First-principles data

When CN(ads) → C(ads) + N(ads) on CoAl(110) with Al/Co termination is calculated with harmonic transition-state theory on rev-vdW-DF2 (remark: this method missed its lab check on barriers), the lg(k_fwd/s⁻¹) at 200 °C is -7.9, the lg(k_fwd/s⁻¹) at 300 °C is -4.3, the lg(k_fwd/s⁻¹) at 400 °C is -1.8 and the log10 of the reverse rate constant in s⁻¹ at 300 °C, per site at unit coverages is -3.3.

We ran harmonic transition-state theory on rev-vdW-DF2 on the reaction Ni(CH2CHCH2)* → Ni* + CH2CHCH2* on Ni/Si-terminated NiSi(111) (remark: this method missed its lab check on barriers; the saddle has no imaginary mode on a rigid slab) and found that its lg(k_fwd/s⁻¹) at 200 °C is 2.8, its lg(k_fwd/s⁻¹) at 300 °C is 4.4, its lg(k_fwd/s⁻¹) at 400 °C is 5.6 and its log10 of the reverse rate constant in s⁻¹ at 300 °C, per site at unit coverages is 0.3.

We ran harmonic transition-state theory on r2SCAN+rVV10//rev-vdW-DF2 on the AlH(CH₃)₂Br* + TiBr₃* ⟶ Al(CH₃)₂Br* + TiHBr₃* step at the Al-terminated γ-TiAl (110) slab (remark: the same calculation in rev-vdW-DF2 missed its lab check on barriers; a bond is so stretched that an adsorbate may be little more than its pieces; the energy of spin polarization is rev-vdW-DF2's; close to its periodic image, so may depend on the cell's size; the barrier may be far too high, as the path may not begin at the reactant's lowest pose; only an estimate, as no saddle converged; the slab's lower magnetic state isn't used) and found that its log10 of the forward rate constant in s⁻¹ at 200 °C, per site at unit coverages is 7.3, its log10 of the forward rate constant in s⁻¹ at 300 °C, per site at unit coverages is 8.2 and its log10 of the forward rate constant in s⁻¹ at 400 °C, per site at unit coverages is 8.8.

When the dissociation of adsorbed SiF₄ into adsorbed SiF₃ and F on W(110) is calculated with harmonic transition-state theory on RPBE//rev-vdW-DF2 (remark: DFT didn't follow the whole path; the reactant is unbound in this method, so this means little), the lg(k_fwd/s⁻¹) at 200 °C is 6.0, the lg(k_fwd/s⁻¹) at 300 °C is 7.0 and the lg(k_fwd/s⁻¹) at 400 °C is 7.7.

We ran harmonic transition-state theory on rev-vdW-DF2 on the reaction Ru(acac)2* + O* → Ru(acac)* + CH3C(O)2CHC(CH3)O* on Ru(0001) (acac: acetylacetonate) (remark: this method missed its lab check on barriers; only an estimate, as no saddle converged) and found that its log10 of the forward rate constant in s⁻¹ at 200 °C, per site at unit coverages is -15.0, its log10 of the forward rate constant in s⁻¹ at 300 °C, per site at unit coverages is -9.4, its log10 of the forward rate constant in s⁻¹ at 400 °C, per site at unit coverages is -5.4 and its log10 of the reverse rate constant in s⁻¹ at 300 °C, per site at unit coverages is 0.7.

We ran harmonic transition-state theory on rev-vdW-DF2 on the elementary step SiHCl* + * → SiCl* + H* on C54-TiSi₂(111) with Si termination (remark: this method missed its lab check on barriers) and found that its lg(k_fwd/s⁻¹) at 200 °C is 7.9, its lg(k_fwd/s⁻¹) at 300 °C is 8.8, its lg(k_fwd/s⁻¹) at 400 °C is 9.4 and its log10 of the reverse rate constant in s⁻¹ at 300 °C, per site at unit coverages is 9.4.

We ran harmonic transition-state theory on optB88-vdW//rev-vdW-DF2 on AlF* and CH₃CH(CH₂)CH₃* formation from Al(CH₃CH(CH₂)CH₃)F* on the NiAl(110) surface terminated by aluminum and nickel (remark: the same calculation in rev-vdW-DF2 missed its lab check on barriers) and found that its lg(k_fwd/s⁻¹) at 200 °C is 3.5, its lg(k_fwd/s⁻¹) at 300 °C is 5.0, its lg(k_fwd/s⁻¹) at 400 °C is 6.1 and its log10 of the reverse rate constant in s⁻¹ at 300 °C, per site at unit coverages is 11.5.

We ran harmonic transition-state theory on RPBE//rev-vdW-DF2 on the dissociation of adsorbed CH₂COH into adsorbed CH₂CO and H on Ir(111) and found that its lg(k_fwd/s⁻¹) at 200 °C is 7.2, its lg(k_fwd/s⁻¹) at 300 °C is 8.2, its lg(k_fwd/s⁻¹) at 400 °C is 8.9 and its log10 of the reverse rate constant in s⁻¹ at 300 °C, per site at unit coverages is 8.4.